First-principles data

BAs (F-43m, cubic), In substituting for B at the As core of a 30° Shockley partial, Burgers vector 1/6⟨112⟩, line along ⟨110⟩, glide plane (111), core structure: glide set, with its core atoms paired along the line, one defect per 13.5 Å of line
functional: r²SCAN
distance between indium and its closest atom in the bulk, charge 0: 2.41 Å
Löwdin charge of In in the bulk, charge state 0: 0.17 e
relaxation volume in the bulk, charge state 0: 24.1 Å^3

SiC (P63mc, hexagonal), In substituting for Si at an a-type threading edge dislocation (TED), 4H form, slip vector 1/3⟨11-20⟩ on (1-100), line sense along [0001], best core structure found by energy, defect repeat distance along the line 10.1 Å
functional: r²SCAN
distance between indium and its closest atom in the bulk, charge -1: 2.13 Å
Löwdin charge of In in the bulk, charge state -1: 0.66 e

gallium phosphide (GaP) (F-43m, cubic), In substituting for Ga at the P core of the Lomer edge dislocation, Burgers vector 1/2⟨110⟩, line along ⟨110⟩, glide plane (001), core structure: 5/7 ring, one defect per 15.4 Å of line
functional: r²SCAN
remark: the crystal between the cell's cores is strongly sheared
distance between indium and its closest atom in the bulk, charge 0: 2.50 Å
Löwdin charge of In in the bulk, charge state 0: 0.32 e
relaxation volume in the bulk, charge state 0: 10.0 Å^3

amorphous La2O3 with one added In atom, q = 0, average of the lowest-energy sites of the cells
functional: r²SCAN
remark: this method missed its lab check; a learned potential made the glass; charge or spin leaves the guest in some cells
distance from In to its nearest neighbor: 2.19 Å